Computed values

Within r2SCAN+rVV10, monoclinic Li₂AgI₃ (space group Cc, #9) is found to have a volume of 33 Å³/atom. tetragonal HfNiPd₂ (space group P4/mmm, #123) was studied in r2SCAN meta-GGA, where its volume equals 15 Å³/atom. Within r2SCAN+rVV10, Na2InPuBr8 (space group P2/m) is found to have a volume of 31 Å³/atom. Within r2SCAN meta-GGA, orthorhombic HfNiAs (space group Pnma, #62) is found to have a volume of 15 Å³/atom.